DFT results

compound & symmetry & system & theory & remark & result \\
\hline
Sr$_2$SeI$_2$ & R$\bar{3}$m, No. 166 & with the lattice vectors of Sr$_2$TeI$_2$ & LDA (VWN) & - & calculated smallest valence-to-conduction band gap at the same k-point 2.922 eV \\
TiZr$_6$Bi & P3, No. 143 & - & DFT-HSE06 & - & calculated E$_g$ 0.00 eV \\
NpCuSbO & P4/nmm, No. 129 & - & DFT-HSE06 & - & magnetization M 0.81 Bohr magnetons per atom \\
Pd$_3$Mg$_7$ & Im$\bar{3}$m, No. 229 & - & TM & doubtful & electronic DOS in a window of about ±0.4 eV centered on the Fermi energy 0.381 states/eV per atom \\
Ru$_2$PdSi$_2$ & P4/mbm, No. 127 & - & DFT-r2SCAN & - & electronic DOS in a window of about ±0.2 eV centered on the Fermi energy 0.554 states/eV per atom \\
CdPbTe2 & P4/mmm & - & DFT (LDA) & - & electronic DOS in a window of about ±0.2 eV centered on the Fermi energy 0.274 states/eV per atom; average band velocity magnitude at E$_F$ 5.025 10⁵ m/s \\
Zr2AuGa3 & R-3m & +1.2% biaxial strain in the (11-20) plane & DFT-r2SCAN & - & atomic volume 17.7 A^3/atom \\
Ba$_2$Li$_6$In & P$\bar{3}$m1, No. 164 & - & DFT-r2SCAN & doubtful: the k-mesh, or the interpolation on it, may be too coarse & electronic DOS in a window of about ±0.2 eV centered on the Fermi energy 0.551 states/eV per atom \\
TeAsBr & P3m1, No. 156 & - & rev-vdW-DF2 & - & B$_0$ 29 GPa \\
ZrRuOsAl & F$\bar{4}$3m, No. 216 & with the lattice vectors of ZrRuFeAl & DFT-PBEsol & - & electronic DOS in a window of about ±0.2 eV centered on the Fermi energy 0.755 states/eV per atom; average band velocity magnitude at E$_F$ 4.069 10⁵ m/s; Hill shear modulus 111.8 GPa; VRH-averaged elastic modulus E 296.7 GPa; c$_{11}$ 425.9 GPa; c$_{12}$ 217.0 GPa \\
Al4GaN5 & I-4 & - & DFT-r2SCAN & - & directionally averaged hole effective mass (harmonic mean) 0.645 mₑ; Hill shear modulus 128.0 GPa; VRH-averaged elastic modulus E 318.9 GPa; c$_{11}$ 346.7 GPa; c$_{12}$ 118.3 GPa \\
Ag$_2$CO$_3$ & P2$_1$/m, No. 11 & under uniaxial strain of +0.75% in the [100] direction & DFT-r2SCAN & - & effective mass of electrons 0.72 mₑ \\